First-principles data

At the r2SCAN+D4 level, neutral antisite indium on the cadmium sublattice in defect chalcopyrite CdIn2Se4 (35-atom cell, from the pure elements) (remark: doubtful: it includes the strain energy of another functional's geometry) shows a ΔE_f of 0.9 eV.